First-principles data

HSE06 predicts that monoclinic RbTiPS₅ in C2/m, no. 12 has a computed band gap of 2.16 eV.
r2SCAN gives triclinic EuBe₃Al₂O₇ in P1, no. 1 a formation energy of -3.04 eV/atom.
r2SCAN gives LuBS3 in Pna21 a magnetic moment of 0.00 μB/atom.
r2SCAN predicts that rhombohedral LuY₃AgAu₃ in R-3m, no. 166 (no spin) has a shear modulus of 34 GPa and a Young's modulus of 90 GPa.
r2SCAN gives hexagonal WFe₂ in P6₃/mmc, no. 194 a shear modulus of 119 GPa and a Young's modulus of 305 GPa.
HSE06 predicts that tetragonal Tl₂Ba₃O₅Br₂ in I4/mmm, no. 139 has a formation energy of -1.79 eV/atom.
HSE06 predicts that rhombohedral Ca₂Zn₂TiN₄ in R-3m, no. 166 has a computed least direct gap of 2.03 eV.
r2SCAN+U gives orthorhombic LiFe₂NbO₆ in Fdd2, no. 43 a volume of 10.9 Å³/atom.
r2SCAN predicts that monoclinic AgTi(PO₄)₂ in C2/m, no. 12 has a volume of 12.3 Å³/atom.
r2SCAN predicts that K3P in P63/mmc has an electronic permittivity by r2SCAN of 5.79.
r2SCAN+rVV10 predicts that tetragonal NbVO₄ in I4₁/a, no. 88 has a volume of 11.0 Å³/atom.
r2SCAN predicts that orthorhombic U₃Pt₃Ga₈ in Immm, no. 71 (remark: the magnetic order is undecided) has a largest atomic moment of 2.65 μB, a magnetisation of 0.39 T, a size of the spin polarisation at Fermi level of 53 % and a lead of parallel spins over the best other order of 1 meV per magnetic atom.